Simulation summary

the initial complex of ReCl5 with SiH2Cl2 on the gas-phase ligand-exchange pathway to ReHCl4 + SiHCl3 (in the S = 1 spin state) was studied in PBE0-D3(BJ)//ωB97X-D3(BJ) (remark: not checked against measurements; strong spin-orbit coupling is left out), where its ΔH_298 with respect to the isolated reactants equals -11.2 kJ mol⁻¹.
the product complex in the Ru(SiCl3)F4 + SiCl3F silylation channel of the gas-phase RuF5 + Si2Cl6 reaction (S = 3/2) was studied in PBE0-D3(BJ)//ωB97X-D3(BJ) (remark: not checked against measurements), where its ΔH_298 with respect to the isolated reactants equals -288.3 kJ mol⁻¹.
Within r2SCAN-D4//ωB97X-D3(BJ), the exit-channel complex of the protolysis Nb(CH3O)5(g) + HCl(g) → Nb(CH3O)4Cl(g) + CH3OH(g) (in the singlet electronic state) (remark: not checked against measurements) is found to have a ΔH_298 with respect to the isolated reactants of -97.5 kJ mol⁻¹.
the RuF5···H2O2 precursor complex on the gas-phase protolysis pathway to Ru(OOH)F4 + HF (S = 3/2) was studied in PW6B95-D3(BJ)//ωB97X-D3(BJ) (remark: not checked against measurements), where its ΔH_298 with respect to the isolated reactants equals -61.2 kJ mol⁻¹.
the adduct Cu(acac)2·(CH3)2NNH2 preceding the gas-phase protolysis to Cu(CH3N(CH3)NH)(acac) + Hacac (doublet; Hacac: acetylacetone (enol), acac: acetylacetonate) was studied in r2SCAN-D4//ωB97X-D3(BJ) (remark: not checked against measurements), where its ΔH_298 with respect to the isolated reactants equals -54.5 kJ mol⁻¹.
Within ωB97M-V//ωB97X-D3(BJ), the reactant complex of the gas-phase abstraction Cu(hfac)(vtms) + CH3 → Cu(Si(CH2)(CH3)2(CHCH2))(hfac) + CH4 (doublet; hfac: hexafluoroacetylacetonate, vtms: vinyltrimethylsilane, SiC5H12) (remark: not checked against measurements) is found to have a ΔH_298 with respect to the isolated reactants of -28.3 kJ mol⁻¹.
the reactant complex of the gas-phase abstraction Mo(PhEt)2 + CH3 → Mo(cyclo[C(CHCH3)CHCHCHCHCH])(PhEt) + CH4 (doublet; PhEt: ethylbenzene) was studied in PBE0-D3(BJ)//ωB97X-D3(BJ) (remark: not checked against measurements), where its ΔH_298 with respect to the isolated reactants equals -5.8 kJ mol⁻¹.
Within ωB97M-V//ωB97X-D3(BJ), the product complex (PC) for the ligand exchange NbH2F3(g) + SiH4(g) → NbH3F2(g) + SiH3F(g) (in the singlet electronic state) (remark: not checked against measurements) is found to have a ΔH_298 with respect to the isolated reactants of -34.2 kJ mol⁻¹.